First-principles data

We ran r²SCAN on AlPO4 (C2) and found that its Psp is 0.0 μC/cm², its upper bound on the polarization switching barrier is 6.3 meV/atom, its upper bound on the polar well depth is 6.3 meV/atom and its nonpolar reference energy per atom above the polar state is 6.3 meV/atom.
When tetragonal PbTiO3 is calculated with r²SCAN, the Psp is 117 μC/cm², the upper bound on the polarization switching barrier is 29.7 meV/atom, the upper bound on the polar well depth is 29.7 meV/atom, the intrinsic coercive field Ec (upper bound) is 4.4 MV/cm and the nonpolar reference energy per atom above the polar state is 29.7 meV/atom. Measurements on it find a spontaneous polarisation of 75 μC/cm² (single crystal, 298 K, approximate).
When Bi2NiTiO6 (R3) is calculated with r2SCAN+U, the Psp is 100 μC/cm², the upper bound on the polarization switching barrier is 48.3 meV/atom, the upper bound on the polar well depth is 29.6 meV/atom, the intrinsic coercive field Ec (upper bound) is 20.4 MV/cm and the nonpolar reference energy per atom above the polar state is 29.6 meV/atom.
We ran r2SCAN+rVV10 on BiO(NO3) (Aem2) and found that its Psp is 47.5 μC/cm², its upper bound on the polarization switching barrier is 75.3 meV/atom, its upper bound on the polar well depth is 75.3 meV/atom, its intrinsic coercive field Ec (upper bound) is 28.5 MV/cm and its nonpolar reference energy per atom above the polar state is 75.3 meV/atom.
We ran r²SCAN on ordered Mg0.125Cd0.875O (P3m1) and found that its Psp is 63.3 μC/cm², its upper bound on the polarization switching barrier is 24.2 meV/atom, its upper bound on the polar well depth is -12.2 meV/atom, its intrinsic coercive field Ec (upper bound) is 9.6 MV/cm and its nonpolar reference energy per atom above the polar state is -12.2 meV/atom.
We ran r2SCAN+rVV10 on K6CdTe4 (P63mc) and found that its Psp is 0.4 μC/cm², its upper bound on the polarization switching barrier is 30.1 meV/atom, its upper bound on the polar well depth is 30.1 meV/atom and its nonpolar reference energy per atom above the polar state is 30.1 meV/atom.
We ran r²SCAN on Al3BC3 (P63cm) and found that its Psp is 3.9 μC/cm², its upper bound on the polarization switching barrier is 0.8 meV/atom, its upper bound on the polar well depth is 0.8 meV/atom, its intrinsic coercive field Ec (upper bound) is 4.4 MV/cm and its nonpolar reference energy per atom above the polar state is 0.8 meV/atom.
When KZn4Sb3O12 (R3) is calculated with r²SCAN, the Psp is 49.8 μC/cm², the upper bound on the polarization switching barrier is 99.2 meV/atom, the upper bound on the polar well depth is 99.2 meV/atom, the intrinsic coercive field Ec (upper bound) is 40.0 MV/cm and the nonpolar reference energy per atom above the polar state is 99.2 meV/atom.
We ran r²SCAN on CdBeSe2 (Pmc21) and found that its Psp is 59.4 μC/cm², its upper bound on the polarization switching barrier is 227 meV/atom, its upper bound on the polar well depth is 227 meV/atom, its intrinsic coercive field Ec (upper bound) is 41.7 MV/cm and its nonpolar reference energy per atom above the polar state is 227 meV/atom.
When ordered Cd0.5Zn0.5S (Pmc21) is calculated with r²SCAN, the Psp is 58.2 μC/cm², the upper bound on the polarization switching barrier is 146 meV/atom, the upper bound on the polar well depth is 146 meV/atom, the intrinsic coercive field Ec (upper bound) is 30.9 MV/cm and the nonpolar reference energy per atom above the polar state is 146 meV/atom.
When C6H8NNaO5 (Ima2) is calculated with r2SCAN+rVV10, the Psp is 4.2 μC/cm², the upper bound on the polarization switching barrier is 11.3 meV/atom, the upper bound on the polar well depth is 11.3 meV/atom, the intrinsic coercive field Ec (upper bound) is 66.7 MV/cm and the nonpolar reference energy per atom above the polar state is 11.3 meV/atom.
We ran r2SCAN+U on BiMg2FeO6 (R3) and found that its Psp is 80.8 μC/cm², its upper bound on the polarization switching barrier is 112 meV/atom, its upper bound on the polar well depth is 47.7 meV/atom, its intrinsic coercive field Ec (upper bound) is 69.1 MV/cm and its nonpolar reference energy per atom above the polar state is 47.7 meV/atom.
We ran r2SCAN+rVV10 on ZnBeTe2 (Cm) and found that its Psp is 54.5 μC/cm², its upper bound on the polarization switching barrier is 278 meV/atom, its upper bound on the polar well depth is 97.2 meV/atom, its intrinsic coercive field Ec (upper bound) is 101 MV/cm and its nonpolar reference energy per atom above the polar state is 97.2 meV/atom.
When inverse weberite ZnFeF5·2H2O is calculated with r2SCAN+U, the Psp is 0.0 μC/cm².
When Aurivillius-phase PbBi2Nb2O9 (Cmc21) is calculated with r²SCAN, the Psp is 68.6 μC/cm², the upper bound on the polarization switching barrier is 11.4 meV/atom, the upper bound on the polar well depth is 11.4 meV/atom, the intrinsic coercive field Ec (upper bound) is 2.9 MV/cm and the nonpolar reference energy per atom above the polar state is 11.4 meV/atom.
We ran r2SCAN+rVV10 on ordered Hg0.5Cd0.5S (Pmn21) and found that its Psp is 52.7 μC/cm², its upper bound on the polarization switching barrier is 83.0 meV/atom, its upper bound on the polar well depth is 83.0 meV/atom, its intrinsic coercive field Ec (upper bound) is 18.2 MV/cm and its nonpolar reference energy per atom above the polar state is 83.0 meV/atom.
We ran r²SCAN on Ba5Ta2O10 (Cmc21) and found that its Psp is 2.0 μC/cm², its upper bound on the polarization switching barrier is 11.9 meV/atom, its upper bound on the polar well depth is 11.9 meV/atom, its intrinsic coercive field Ec (upper bound) is 88.5 MV/cm and its nonpolar reference energy per atom above the polar state is 11.9 meV/atom.
We ran r²SCAN on Y4O4Se3 (Amm2) and found that its Psp is 4.3 μC/cm², its upper bound on the polarization switching barrier is 4.3 meV/atom, its upper bound on the polar well depth is 4.3 meV/atom, its intrinsic coercive field Ec (upper bound) is 16.6 MV/cm and its nonpolar reference energy per atom above the polar state is 4.3 meV/atom.
When triclinic CaHPO4 (P1) is calculated with r²SCAN, the Psp is 8.4 μC/cm², the upper bound on the polarization switching barrier is 5.0 meV/atom, the upper bound on the polar well depth is 3.3 meV/atom, the intrinsic coercive field Ec (upper bound) is 47.9 MV/cm and the nonpolar reference energy per atom above the polar state is 3.3 meV/atom.
We ran r2SCAN+rVV10 on CrMoSe2S2 (P-6m2) and found that its Psp is 0.0 μC/cm².
When SrCaSn2O6 (Pmc21) is calculated with r²SCAN, the Psp is 4.0 μC/cm², the upper bound on the polarization switching barrier is 15.6 meV/atom, the upper bound on the polar well depth is 15.6 meV/atom, the intrinsic coercive field Ec (upper bound) is 75.4 MV/cm and the nonpolar reference energy per atom above the polar state is 15.6 meV/atom.
When Zn2GaTaN4 (Pmn21) is calculated with r²SCAN, the Psp is 127 μC/cm², the upper bound on the polarization switching barrier is 145 meV/atom, the upper bound on the polar well depth is 145 meV/atom, the intrinsic coercive field Ec (upper bound) is 28.4 MV/cm and the nonpolar reference energy per atom above the polar state is 145 meV/atom.
We ran r²SCAN on MoO3 (R3c) and found that its Psp is 101 μC/cm², its upper bound on the polarization switching barrier is 91.5 meV/atom, its upper bound on the polar well depth is 91.5 meV/atom, its intrinsic coercive field Ec (upper bound) is 17.8 MV/cm and its nonpolar reference energy per atom above the polar state is 91.5 meV/atom.